Computed values

Calculations on tricarbonyl(2,3-dimethylbutadiene)ruthenium adsorbed on a-HfO2 surface covered with fluorine at 6.7 atoms/nm² (1.19 nm² cell) with HSE06-D3(BJ)//r2SCAN+rVV10 (remark: not checked against measurements; one patch of a glass that a learned potential made; the slab has a lower form) yield an adsorption energy of the intact molecule, negative when bound of -1.25 eV. With rev-vdW-DF2//r2SCAN+rVV10, we obtain for tris(dimethylamino)silane adsorbed on a full inhibitor layer of butanethiol (bound by BuSH → C4H9S* + ½ H2; 6.1 per nm²), less one molecule per cell, on bare copper(111) (1.48 nm² cell) (remark: not checked against measurements) an adsorption energy of the intact molecule, negative when bound of -0.43 eV. Calculations on tricarbonyl(trimethylenemethane)ruthenium adsorbed on α-cristobalite SiO2(101) with 4.9 NH2 per nm² (1.63 nm² cell) with rev-vdW-DF2//r2SCAN+rVV10 (remark: not checked against measurements; the slab has a lower form; the surface is metastable, as it has a lower form) yield an adsorption energy of the intact molecule, negative when bound of -0.47 eV. With optB88-vdW//r2SCAN+rVV10, we obtain for Mo(CO)6 adsorbed on a full inhibitor layer of butylphosphonic acid (bound by BuPO3H2 → PC4H10O3* + ½ H2; 5.6 per nm²) on clean TiN(100) (1.78 nm² cell) (remark: not checked against measurements) an adsorption energy of the intact molecule, negative when bound of -0.42 eV. With optB88-vdW//r2SCAN+rVV10, we obtain for dichlorobis(cyclopentadienyl)hafnium adsorbed on a full inhibitor layer of aniline (bound by aniline → C6H6N* + ½ H2; 2.7 per nm²), less one molecule per cell, on bare W(110) (1.48 nm² cell) (remark: not checked against measurements) an adsorption energy of the intact molecule, negative when bound of -1.14 eV. With r2SCAN+rVV10, we obtain for tetrakis(dimethylamido)hafnium adsorbed on a full inhibitor layer of diethyl disulfide (bound by Et2S2 → 2 C2H5S*; 2.5 per nm²), less one molecule per cell, on bare ruthenium(0001) (1.57 nm² cell) (remark: not checked against measurements) an adsorption energy of the intact molecule, negative when bound of -1.42 eV.